Within DFT-r2SCAN, PdCu$_4$Zn$_5$ in P4/mmm is found to have a formation energy of -0.20 eV per atom.

Within r²SCAN shifted to the HSE06 gap, LiHoS2 in R-3m is found to have a refractive index at 589 nm (across c) of 2.46 and a refractive index at 589 nm (along c) of 2.35.

Within DFT-r2SCAN, Y$_5$Rh$_2$Au in I4/mcm is found to have a resistivity times mean free path along worst axis of 34.4 ×10⁻¹⁶ Ω m² and a spin polarisation of current of -1 %.

Within DFT-r2SCAN, Tl$_3$Ca$_2$HgF$_9$ in P$\bar{3}$m1 is found to have an electron mass (in the ab plane) of 1.1 m_e and an electron mass (along c) of 0.74 m_e.

Sr$_2$Pd$_3$SnAs$_4$ in P$\bar{4}$m2 was studied in DFT-r2SCAN, where its band centre from the Fermi level (filled shells, As 4s) equals -11.32 eV, its electrons per atom (filled shells, As 4p) equals 3.8 and its band centre from the Fermi level (filled shells, As 4p) equals -3.62 eV.

Within DFT-r2SCAN, Mg3Au13 in P4mm is found to have a colour CIELAB (L*) of 86, a colour CIELAB (a*) of 8, a colour CIELAB (b*) of 15 and a colour CIELAB (C*) of 17.

SbAs$_3$ in R$\bar{3}$m was studied in r²SCAN+rVV10, where its unscreened plasma energy of free electrons equals 2.31 eV, its lowest plasmon equals 18.05 eV, its sunlight absorbed by an opaque piece equals 45 %, its daylight through a 10 nm film equals 20 %, its width of hyperbolic range equals 0.00 eV and its mean interband ε2 from 800 to 2500 nm equals 34.

shandite-type Ni$_3$In$_2$S$_2$ was studied in DFT-r2SCAN, where its elastic constant (C11) equals 141 GPa, its elastic constant (C12) equals 64.9 GPa, its elastic constant (C13) equals 54.6 GPa, its elastic constant (C33) equals 150 GPa, its elastic constant (C44) equals 44.0 GPa and its elastic constant (C14) equals -12.2 GPa.